Calculations on an O atom (bonded to 2 In and 2 Ga; to 3 In and 2 Ga without the defect; 3.89 Å from the defect) at an O vacancy (charge +2; the missing O was bonded to 2 In, 1 Ga and 1 Zn; nearest metals In at 2.3 Å, Zn at 2.4 Å, In at 2.5 Å, Ga at 2.8 Å and Zn at 3.3 Å) in a-InGaZnO4 with LAK on r²SCAN geometries (remark: such values missed their lab check; a learned potential made the glass) yield a ¹⁷O quadrupolar coupling constant C_Q of -2.59 MHz.